Calculated properties

KBa2BiO5 [Immm] by r2SCAN + SOC -> valence spin splitting 0.00 meV, valence spin splitting coefficient α 0.00 eV Å, conduction spin splitting 0.00 meV, conduction spin splitting coefficient α 0.00 eV Å
Na$_3$MoO$_3$N [Pmn2$_1$] by r2SCAN + SOC -> valence spin splitting 0.00 meV, conduction spin splitting 0.00 meV
CsBCl$_4$ [P4$_2$/nmc] by r2SCAN + SOC -> valence spin splitting 0.00 meV, valence spin splitting coefficient α 0.00 eV Å, conduction spin splitting 0.00 meV, conduction spin splitting coefficient α 0.00 eV Å
LiAlBr4 [P-42c] by r2SCAN + SOC -> valence spin splitting 0.00 meV, conduction spin splitting 0.00 meV
Ba2YF7 [C2/c] by r2SCAN + SOC -> valence spin splitting 0.00 meV, valence spin splitting coefficient α 0.00 eV Å, conduction spin splitting 0.00 meV, conduction spin splitting coefficient α 0.00 eV Å
C5H5ClN2 [P21/c] by r2SCAN + SOC -> valence spin splitting 0.00 meV, valence spin splitting coefficient α 0.00 eV Å, conduction spin splitting 0.00 meV, conduction spin splitting coefficient α 0.00 eV Å
magnesium nitride [R-3c] by r2SCAN + SOC -> valence spin splitting 0.00 meV, valence spin splitting coefficient α 0.00 eV Å, conduction spin splitting 0.00 meV, conduction spin splitting coefficient α 0.00 eV Å
GeAs2Se4 [R-3m] by r2SCAN + SOC -> valence spin splitting 0.00 meV, valence spin splitting coefficient α 0.00 eV Å, conduction spin splitting 0.00 meV, conduction spin splitting coefficient α 0.00 eV Å
LiTaSiO$_5$ [C2/c] by r2SCAN + SOC -> valence spin splitting 0.00 meV, valence spin splitting coefficient α 0.00 eV Å, conduction spin splitting 0.00 meV, conduction spin splitting coefficient α 0.00 eV Å
Rb$_2$Y$_2$SnS$_6$ [C2/m] by r2SCAN + SOC -> valence spin splitting 0.00 meV, valence spin splitting coefficient α 0.00 eV Å, conduction spin splitting 0.00 meV, conduction spin splitting coefficient α 0.00 eV Å
BaSb2O6 [P-31m] by r2SCAN + SOC -> valence spin splitting 0.00 meV, valence spin splitting coefficient α 0.00 eV Å, conduction spin splitting 0.00 meV, conduction spin splitting coefficient α 0.00 eV Å
Ca$_2$Sb [I4/mmm] by r2SCAN + SOC -> valence spin splitting 0.00 meV, valence spin splitting coefficient α 0.00 eV Å, conduction spin splitting 0.00 meV, conduction spin splitting coefficient α 0.00 eV Å